Within r2SCAN+rVV10, triclinic Au3Te6Se4 [P-1] is found to have a magnetic moment of 0.0 μB per atom.
Li9V21O40 [I-4] was studied in r2SCAN+U, where its magnetic moment equals 0.5 μB per atom.
Within r2SCAN+rVV10, orthorhombic Sc3O4 [Cmmm] is found to have a magnetic moment of 0.0 μB per atom.
Within r2SCAN, tetragonal HfPt12Sn3 [P4/mmm] is found to have a magnetic moment of 0.0 μB per atom.
Within r2SCAN, CaAl2Si2 [P-3m1] is found to have a magnetic moment of 0.0 μB per atom.
Within r2SCAN, orthorhombic Er3GaS6 [Cmc2_1] (remark: 4f moments left out) is found to have a magnetic moment of 0.0 μB per atom.
Within r2SCANh, rhombohedral TlBi7Ge6O24 [R3] is found to have a magnetic moment of 0.0 μB per atom.
MgZrGa2 [P4/mmm] was studied in r2SCAN, where its magnetic moment equals 0.0 μB per atom.